1. Y5Te (space group #123), (1 1 0) facet, film thickness 13.4 Å: HISS computed VBM–CBM gap 0.00 eV
2. HfNb2TiO8 (space group #44): HISS computed VBM–CBM gap 0.00 eV
3. In4AlN5 (space group #8), (0 1 0) facet, film thickness 3.4 Å: HSE06 hybrid DFT (remark: doubtful: the cells may differ in a second way, such as a distortion that only some of them made, so their differences needn't come from the stated change) computed VBM–CBM gap 2.02 eV
4. AgCu3 (space group #74), (0 0 1) facet, film thickness 14.8 Å: HSE06 hybrid DFT computed VBM–CBM gap 0.00 eV
5. La4Bi2AsTe (space group #10): HSE06 hybrid DFT computed VBM–CBM gap 0.00 eV
6. Ba2SiSeS4 (space group #8): r²SCAN50 computed VBM–CBM gap 4.50 eV
7. AgBi2F8 (space group #12), (1 1 0) facet, film thickness 3.5 Å: HSE06 hybrid DFT computed VBM–CBM gap 0.00 eV
8. Zr2O (space group Pnnm), (110) surface, 11.4 Å film: DFT-LDA computed VBM–CBM gap 0.00 eV
9. Ti3Sb (space group #140): DFT-LDA computed VBM–CBM gap 0.00 eV [observed: Ti3Sb (phase not stated): band gap 0 eV (a metal, no gap)]
10. VRuRhZn (space group #216), (1 1 0) facet, film thickness 4.2 Å: HISS+SOC computed VBM–CBM gap 0.00 eV
11. ZrMn2B2 (space group #139): DFT-LDA computed VBM–CBM gap 0.00 eV
12. AuAg2SiSe4 (space group #121): HSE06 hybrid DFT computed VBM–CBM gap 0.00 eV